{"formula": "carbon on the oxygen site near the interface of a-HfO2 on a-InGa3Zn2O8", "case": "at a depth of 0.1 Å in amorphous HfO2 from interface 1", "xc": "HISS", "remark": "one site in one model; one charge is only metastable; includes a wider rearrangement of the stack; its depth differs with its charge; the same calculation in HSE06 missed its lab check", "trap energy ET − EV for the +6/+2 transition, with respect to the a-InGa3Zn2O8 valence band [eV]": 4.06, "trap energy ET − EV for the +4/+3 transition, with respect to the a-InGa3Zn2O8 valence band [eV]": 4.99, "trap energy ET − EV for the +2/+1 transition, with respect to the a-InGa3Zn2O8 valence band [eV]": 4.34, "trap energy ET − EV for the +2/-2 transition, with respect to the a-InGa3Zn2O8 valence band [eV]": 4.21}
{"formula": "hydroxylated monoclinic ZrO2(-111), with 4.5 bridging OH per nm²", "case": "C atom (bonded to 2 H and 2 C; one of 2 alike) of intact adsorbed BuPO3H2, coverage 0.75 per nm²", "xc": "r2SCAN ΔSCF on r2SCAN+rVV10 geometries", "remark": "its lab check passed, but had no case like this; at best metastable, as a reacted form is lower", "C 1s binding energy (referenced to the vacuum level of the adsorbate-free surface, calibrated to one measured line) [eV]": 290.11}
{"formula": "reaction SiH* → H* + Si* on Si-terminated Mo3Si(110) precovered with 8.9 C per nm²", "case": "1.35 nm² surface supercell", "xc": "rev-vdW-DF2", "remark": "this method missed its lab check on clean surfaces' barriers; the barrier may be far too high, as the path may not begin at the reactant's lowest pose; the surface itself rearranges; the layer rearranges into a higher form than its reference, and a lower one may exist; may include a further rebuilding of the surface", "ΔΔE_TS (covered − clean, each vs. gas phase) [eV]": 1.22}
{"formula": "W substituting for Ni at the (011) twin boundary in MnP-type NiSi", "case": "most stable site, one solute atom per 0.66 nm²", "xc": "DFT (r2SCAN)", "distance from the W solute to the nearest Si atom [Å]": 2.34, "distance from the W solute to the nearest Ni atom [Å]": 2.70, "Bader charge on the W solute atom [e]": 0.12, "Voronoi volume of the W solute [Å^3]": 12.9}